DFT results

Zn₃S₂Se (space group R3m, rhombohedral) by DSH -> calculated smallest direct gap 3.268 eV
In₂Rb (space group Imma, orthorhombic) by optPBE-vdW -> cell volume per atom 36.0 Å^3/atom
Ba2PtO4 (space group Pbam) by WC (remark: doubtful: it includes the strain energy of another functional's geometry) -> formation energy -1.78 eV atom⁻¹
Ru₅NbSi₄ (space group P4/mmm, tetragonal) by r²SCAN+SOC (remark: doubtful) -> DOS near EF (about ±0.2 eV) 0.318 states/eV per atom
La₂O₃ (space group Pnma, orthorhombic) by DFT (r2SCAN) -> calculated bandgap energy 2.89 eV; vs measured: La2O3 (P-3m1): band gap = 6.0 eV
WC-type MoN (space group P-6m2) by hybrid DFT (HSE06) (remark: without LO-TO splitting) -> top zone-centre optical mode 516 cm⁻¹
Ca3InO (space group Pm-3m), at 4 GPa by DFT (PBEsol) -> electron-phonon resistivity at 300 K 44.3 micro-ohm cm
Ru₅Ge (space group P-3m1, trigonal), on the lattice of Fe5Ge by revTPSS -> DOS near EF (about ±0.2 eV) 0.954 states/eV per atom
RuTa₂ (space group I4/mcm, tetragonal) by PBEsol+DMFT -> largest long-lived d-shell local moment in the paramagnetic state 0.040 μB, largest instantaneous d-electron local moment 1.501 μB, mass enhancement m*/m 1.040
NbTi₃C₃N (space group Amm2, orthorhombic) by WC -> calculated bandgap energy 0.00 eV
Cs4AuCuAs2 (space group C2/m) by DFT (PBEsol) -> lowest optical phonon frequency at Γ (imaginary shown as negative) 35.63 cm⁻¹
Zn₂MgSrSi₂ (space group P-3m1, trigonal) by hybrid DFT (HSE06) -> calculated bandgap energy 0.00 eV
Ir₂Nb₂Sr (space group I4/mmm, tetragonal) by DFT (PBEsol) -> cell volume per atom 20.8 Å^3/atom
YZnPO (space group R-3m) by DFT (r2SCAN) (remark: without LO-TO splitting) -> top zone-centre optical mode 468 cm⁻¹
MgCN₂ (space group Pnma, orthorhombic), at 1.5 GPa by WC -> calculated bandgap energy 4.35 eV
ordered Ta₁.₅Nb₀.₅VN₃ (space group P-6, hexagonal) by DFT (PBEsol) -> formation energy -1.23 eV atom⁻¹